{"formula": "low-density non-crystalline InGaZnO4 (mass density 4.75 g/cm³)", "case": "O atom (bonded to 3 In and 1 Ga; 3.66 Å from the defect) at an O vacancy holding one H (charge -1; as H on metal; the missing O was bonded to 1 In, 1 Ga and 1 Zn; nearest metals Zn at 1.6 Å, Ga at 2.0 Å, In at 2.5 Å, Ga at 3.2 Å and Zn at 3.7 Å)", "xc": "r²SCAN", "remark": "such values missed their lab check; a learned potential made the glass; metals trap two of the electrons, and in HSE06 such forms are almost never as stable as charge +1; the sign means little, as η is near 1", "¹⁷O C_Q [MHz]": 2.49, "EFG asymmetry parameter η": 0.91}
{"formula": "methylated amorphous SiO2 (a model of SiOCH), with 2.8 Si-CH3 and 1.4 OH per nm²", "case": "inhibitor layer of acetic acid (bound by AcOH + OH* → C2H3O2* + H2O), 1.45 nm² cell", "xc": "rev-vdW-DF2//r2SCAN+rVV10", "remark": "r2SCAN+rVV10 missed its lab check on layers' densities and losses; another form might fill its gaps; one patch of a glass that a learned potential made; the slab may have a lower form", "reaction energy per additional molecule on increasing the coverage from 0 to 0.7 nm⁻² [eV]": 0.06, "reaction energy per additional molecule on increasing the coverage from 0.7 to 1.4 nm⁻² [eV]": 0.79}